Computed values

[RPBE ΔSCF on r2SCAN+rVV10 geometries] clean RuAl(110), Cr atom (bonded to 6 C, and to 2 Al of the surface) of intact adsorbed Cr(CO)6, coverage 1.00 per nm² (remark: its lab check passed, but had no case like this; its calibration, in a metal, may not carry over; at best metastable, as a reacted form is lower; less sure for a transition metal in a compound): Cr 2p3/2 binding energy (referenced to the Fermi level, calibrated to one measured line) = 574.04 eV
[RPBE ΔSCF on r2SCAN+rVV10 geometries] bare Ir(111), Cr atom (in C4CrO4; bonded to 4 C, and to 3 Ir of the surface) of reacted Cr(CO)6 (split into C4CrO4 (on Ir) and 2 × CO (on Ir)), coverage 0.98 per nm² (remark: its lab check passed, but had no case like this; its calibration, in a metal, may not carry over; other products may be lower; less sure for a transition metal in a compound): Cr 2p3/2 binding energy (referenced to the Fermi level, calibrated to one measured line) = 573.84 eV